Computed values

rev-vdW-DF2 run on saddle point for N migration into the Si/Ti-terminated (210) surface of TiSi, axes b < c < a, 1.0 N atoms/nm², between its most stable site up to 2.15 Å deep and that 2.15 to 4.3 Å deep finished: vertical position of N above the clean surface's outermost atoms = -3.24 Å, nearest-neighbor N–Si distance = 1.76 Å, nearest-neighbor N–Ti distance = 1.89 Å, Bader charge on N = -1.75 e
RPBE//r²SCAN+rVV10 run on β-ZrF4 (-111) surface, ligand transfer F* + AlH(CH3)2 → H* + AlF(CH3)2, which hands H to a top Zr atom (originally bonded to 6 F), cell area 1.80 nm² (remark: r2SCAN+rVV10 missed its lab check on barriers; a higher saddle may lie on the way; a lower path may exist) finished: activation energy from the adsorbed state = 0.36 eV, ETS − E_separated reactants = -0.02 eV, reverse barrier height referenced to the adsorbed products = 0.11 eV, effective barrier including desorption, defined as the largest rise from any state to a later state = 0.95 eV
DFT (r2SCAN) run on Si2N2O [Cmc21, No. 36], Cu atom occupying a Si lattice site, net magnetization 4 μB (q = +1), 3 μB (q = 0) (remark: one charge would lose its carrier to a band; from an extrapolated curve; such barriers missed their lab check, and real ones can be far lower) finished: Marcus hole-capture barrier, q = 0 = 0.19 eV
r²SCAN+rVV10 run on antipolar orthorhombic (Pbca) HfO2 with La on 6.25% of cation sites, compensating vacancies on 1.56% and uncompensated vacancies on 1.56% of O sites, unstressed, disorder represented by a single Hf30La2O62 quasirandom cell (remark: not checked against measurements) finished: shortest pseudocubic lattice parameter = 5.011 Å, intermediate-length cell edge in the pseudocubic setting = 5.086 Å, long-axis lattice parameter of the pseudocubic cell = 5.246 Å
HSE06-D3(BJ)//r²SCAN+rVV10 with a CCSD(T) cluster correction run on amorphous SiO2 surface with 4.1 fluorine atoms per square nanometer, etch step (*O)SiF3 + HF(g) + H2O(g) → *OH + H2O(g) + SiF4(g) (HF breaking the last Si-O back bond, with H2O as the proton's relay; once the site has reacted with 1 HF), surface Si with pre-reaction bonds to F of 1.56, 1.57 and 1.57 Å and to O of 1.61 Å, of which the 1.61 Å one breaks, lateral cell area 1.45 nm² (remark: not checked against measurements; one patch of a glass that a learned potential made; one site of one small amorphous model; the surface is metastable, as it has a lower form) finished: E_coads (both molecules before reaction, negative when bound) = -0.80 eV, relative energy of the separated products (separated reactants = 0) = -0.19 eV, reaction energy before product desorption (relative to isolated reactants) = -1.10 eV, energy cost of releasing both volatile products from the surface into the gas phase = 0.91 eV
r²SCAN+rVV10 with HSE06 band edges run on stibnite Sb2S3 [Pnma, No. 62], P atom occupying a Sb lattice site, Wyckoff position 4c, coordinated by 6 S at an average distance of 2.84 Å finished: no-phonon line energy for electron trapping by the defect in charge state +2 = 1.14 eV, Franck-Condon shift dFC for capture of an electron by a center of charge +2 = 0.63 eV, average phonon energy for electron capture in charge state +2 = 19 meV, Huang–Rhys factor (lower bound) for electron capture in the +2 charge state = 33.9, classical electron capture barrier for charge state +2 = 0.10 eV, photoluminescence linewidth at 300 K for recombination of a conduction-band electron with the defect in charge state +2 = 0.43 eV
HSE06 on r²SCAN+rVV10 geometries run on yttrium- and niobium-codoped HfO2, space group Pbcn (No. 60), cation-site fractions 6.25% Y and 6.25% Nb, -2% biaxial strain relative to the polar phase's (001) plane, lowest-energy orientation for this phase, one Hf28Y2Nb2O64 SQS cell (remark: not checked against measurements) finished: theoretical E_gap (counting any defect levels) = 5.20 eV
rev-vdW-DF2 run on the reaction Ta(CH3O)(NH2)* → Ta(CH3O)* + NH2* on N-terminated ε-TaN(10-11) finished: d(Ta–N) at the transition state for the bond being cleaved = 3.16 Å, TS imaginary mode frequency with a frozen slab (absolute value) = 124 cm^-1, net atomic Bader charges summed over the adsorbate in the transition state = 0.36 e, E_ZPE(TS) − E_ZPE(IS) = -0.03 eV